Calculated properties

r2SCAN+rVV10 predicts that Fm-3m RbH(110) on I-42d CuInS2(101) has a W_sep of 1.14 J m-2, a minimum interfacial distance of 1.76 angstrom and an interface dipole of -2.98 eV.

DFT (r2SCAN) gives a Ru/a-ZrO2 stack (remark: a learned potential made the glass) a work function of the metal surface exposed by separating the interface of 4.56 eV and an unrelaxed work of separation of 2.04 J m-2.

r2SCAN+rVV10 gives rhombohedral AlF3(10-14) deposited on tetragonal SnO2(110), lattice match 3 a W_sep of 1.70 J m-2, a minimum interfacial distance of 1.84 angstrom and an interface dipole of 2.10 eV.

r2SCAN+rVV10 with HSE06 band edges gives the bcc Na(110)/tetragonal RuIn3(101) interface (remark: this method failed a lab check: a barrier's change between two metals on one substrate) an E_c − E_F at the interface of 0.387 eV and an E_F − E_v at the interface of 0.172 eV.

r2SCAN+rVV10 gives cubic Nb3Sn(100) deposited on tetragonal MoSi2(001) a W_sep of 4.00 J m-2, a minimum interfacial distance of 2.41 angstrom and a Φ(film) − Φ(substrate) of -1.04 eV.

r2SCAN+rVV10 predicts that Fm-3m TiC(100) on P-4m2 AlGaAs2(100) [zincblende (110)] (remark: this method failed a lab check: work of separation) has a W_sep of 1.10 J m-2.

HSE06 with spin–orbit coupling gives the interface of InxGa1−xAs (x = 0.8125) with In0.8125Ga0.1875As0.6875P0.3125 (substrate: InP(001)) a conduction band lineup (second layer measured from the first layer) of 0.147 eV, a valence band lineup (first layer measured from the second layer) of 0.160 eV, a calculated E_g(first layer) of 0.421 eV and a calculated E_g(second layer) of 0.728 eV.

r2SCAN+rVV10 gives rock salt-type NaCl(110) with an Al3Sc(111) overlayer an interfacial distance of 2.81 angstrom.

r2SCAN+rVV10 with HSE06 band edges gives the Heusler Co2MnGe(110)/cubic AlP(110) interface (remark: this method failed a lab check: a barrier's change between two metals on one substrate) an E_c − E_F at the interface of 0.297 eV and an E_F − E_v at the interface of 1.97 eV.

r2SCAN+rVV10 with HSE06 band edges predicts that the bcc Ta(110)/tetragonal BaAu2O4(112) interface (remark: this method failed a lab check: a barrier's change between two metals on one substrate) has an E_c − E_F at the interface of 1.51 eV and an E_F − E_v at the interface of 1.50 eV.

r2SCAN+rVV10 with HSE06 band edges gives F-43m ZnTe(110) on I4/mcm Ba3SiO5(112) a valence band lineup (film measured from the substrate) of -0.207 eV and a conduction band lineup (film measured from the substrate) of -3.11 eV.

r2SCAN+rVV10 gives cubic CaSe(100) deposited on cubic InP(100) a W_sep of 0.871 J m-2, a minimum interfacial distance of 2.95 angstrom and an interface dipole of -1.03 eV.